Computed values

PBEsol on HSE06 geometries predicts that a Cr_Hf center in baddeleyite-type HfO2 (charge -1, spin 3/2, about C1 symmetry, nucleus: O with 1 Cr at 1.92 Å and 2 Hf at 2.02 to 2.11 Å, 1.92 Å from the atom with the most spin) has a ¹⁷O hyperfine coupling (A_xx + A_yy + A_zz)/3 of 3.46 MHz, an A_dip(¹⁷O) (A∥ = A_iso + 2A_dip) of 1.95 MHz, a ¹⁷O nuclear quadrupole coupling e²Qq/h of -2.07 MHz and an integrated spin magnetization in the atom's Voronoi volume of 0.037 electrons.

hybrid DFT (HSE06) predicts that a Sc_Si center in alpha-quartz SiO2 (charge 0, spin 1/2, about C1 symmetry, nucleus: O with 2 Si at 1.60 to 1.63 Å, 2.52 Å from the atom with the most spin) (remark: HSE06, which gave the structure, may spread the hole too far) has a ¹⁷O hyperfine coupling (A_xx + A_yy + A_zz)/3 of -4.38 MHz, an A_dip(¹⁷O) (A∥ = A_iso + 2A_dip) of -15.8 MHz, a ¹⁷O nuclear quadrupole coupling e²Qq/h of -5.06 MHz, an EFG asymmetry (V_xx − V_yy)/V_zz of 0.65, an integrated spin magnetization in the atom's Voronoi volume of 0.085 electrons and a l = 0 projected spin population in the atom's PAW sphere of 0.001 electrons.